Computed values

Task: estimate the r2SCAN+rVV10 result for C15H18N4 in P-1, no. 2.
Answer: nearest neighbours (C–H) 1.08 Å, nearest neighbours (N–N) 1.30 Å, nearest neighbours (C–N) 1.33 Å and nearest neighbours (C–C) 1.36 Å

Q: What does DFT (r2SCAN) give for Ba2Au7Ga2 in C2/m?
A: The nearest neighbours (Au–Ga) is 2.47 Å and the nearest neighbours (Ba–Au) is 3.38 Å.

Q: What does DFT (r2SCAN) give for SnAlZn in P4/nmm, no. 129?
A: The nearest neighbours (Zn–Al) is 2.67 Å and the nearest neighbours (Zn–Sn) is 2.78 Å.

Q: What does r2SCAN+rVV10 give for Bi2InK2Cs in Ibam, no. 72?
A: The nearest neighbours (In–Bi) is 2.99 Å, the nearest neighbours (K–Bi) is 3.52 Å and the nearest neighbours (Cs–Cs) is 3.86 Å.

Q: What does DFT (r2SCAN) give for SnFe3 in Pm-3m, no. 221?
A: The nearest neighbours (Fe–Fe) is 2.70 Å and the nearest neighbours (Fe–Sn) is 2.70 Å.

Q: What does DFT (r2SCAN) give for ZnNi2Hf in P63/mmc, no. 194?
A: The nearest neighbours (Ni–Zn) is 2.43 Å and the nearest neighbours (Hf–Ni) is 2.67 Å.

Task: estimate the r2SCAN+rVV10 result for C10H24Br3HgN in P-1, no. 2.
Answer: nearest neighbours (H–C) 1.09 Å, nearest neighbours (N–C) 1.51 Å and nearest neighbours (Hg–Br) 2.56 Å

Task: estimate the r2SCAN+rVV10 result for Cs3InBi2 in Ibam.
Answer: nearest neighbours (In–Bi) 3.01 Å and nearest neighbours (Cs–Bi) 3.80 Å

Q: What does DFT (r2SCAN) give for GaIr4Ba2Ge4 in Cmcm, no. 63?
A: The nearest neighbours (Ir–Ge) is 2.37 Å, the nearest neighbours (Ir–Ga) is 2.64 Å and the nearest neighbours (Ba–Ge) is 3.39 Å.

Q: What does r2SCAN+rVV10 give for CsSrSbCl6 in P312?
A: The nearest neighbours (Sb–Cl) is 2.67 Å, the nearest neighbours (Sr–Cl) is 2.88 Å and the nearest neighbours (Cs–Cl) is 3.43 Å.

Task: estimate the DFT (r2SCAN) result for MoTiZr in Imma, no. 74.
Answer: nearest neighbours (Mo–Mo) 2.58 Å, nearest neighbours (Ti–Mo) 2.69 Å and nearest neighbours (Zr–Mo) 3.08 Å

Q: What does DFT (r2SCAN) give for PtPdMg2 in Fm-3m, no. 225?
A: The nearest neighbours (Mg–Pd) is 2.72 Å and the nearest neighbours (Mg–Pt) is 2.72 Å.

Q: What does r2SCAN+rVV10 give for TiAg2Te3 in P21/m, no. 11?
A: The nearest neighbours (Ti–Te) is 2.62 Å and the nearest neighbours (Ag–Te) is 2.73 Å.

Task: estimate the DFT (r2SCAN) result for La2AlP3 in C2/c.
Answer: nearest neighbours (Al–P) 2.29 Å and nearest neighbours (La–P) 2.91 Å

Q: What does r2SCAN+rVV10 give for TcPdBr6 in C2/m, no. 12?
A: The nearest neighbours (Pd–Br) is 2.46 Å and the nearest neighbours (Tc–Br) is 2.47 Å.

Task: estimate the r2SCAN+rVV10 result for C12H15CuN3O5 in P-1, no. 2.
Answer: nearest neighbours (N–H) 1.01 Å, nearest neighbours (H–C) 1.08 Å, nearest neighbours (N–C) 1.15 Å, nearest neighbours (C–O) 1.24 Å, nearest neighbours (C–C) 1.39 Å and nearest neighbours (Cu–O) 1.96 Å

Q: What does DFT (r2SCAN) give for OsVLiSi in F-43m, no. 216?
A: The nearest neighbours (Li–Si) is 2.53 Å, the nearest neighbours (Li–V) is 2.53 Å and the nearest neighbours (V–Os) is 2.53 Å.

Q: What does DFT (r2SCAN) give for Ir3MnSc2 in P63/mmc, no. 194?
A: The nearest neighbours (Mn–Ir) is 2.54 Å and the nearest neighbours (Sc–Ir) is 2.92 Å.

Task: estimate the r2SCAN+rVV10 result for ordered SrTe0.5Se0.25S0.25 in P2/m, no. 10.
Answer: nearest neighbours (Sr–S) 3.10 Å, nearest neighbours (Sr–Se) 3.13 Å and nearest neighbours (Sr–Te) 3.27 Å

Q: What does r2SCAN+rVV10 give for TaI2Br5 in I4mm?
A: The nearest neighbours (Ta–Br) is 2.37 Å and the nearest neighbours (I–I) is 2.96 Å.

Q: What does DFT (r2SCAN) give for LaAg2Si2 in I4/mmm?
A: The nearest neighbours (Si–Si) is 2.34 Å, the nearest neighbours (Ag–Si) is 2.62 Å and the nearest neighbours (La–Si) is 3.27 Å.

Task: estimate the DFT (r2SCAN) result for ordered BaIn1.5Ga2Al0.5 in P-4m2, no. 115.
Answer: nearest neighbours (In–Ga) 2.73 Å, nearest neighbours (Ga–Al) 2.78 Å and nearest neighbours (Ba–In) 3.61 Å

Q: What does DFT (r2SCAN) give for K2SnCl4·H2O in Pnma, no. 62?
A: The nearest neighbours (O–H) is 0.97 Å, the nearest neighbours (H–Cl) is 2.33 Å, the nearest neighbours (Sn–Cl) is 2.58 Å and the nearest neighbours (K–O) is 2.80 Å.

Q: What does DFT (r2SCAN) give for RhTaB2 in Pnma, no. 62?
A: The nearest neighbours (B–B) is 1.81 Å, the nearest neighbours (Rh–B) is 2.12 Å and the nearest neighbours (Ta–B) is 2.39 Å.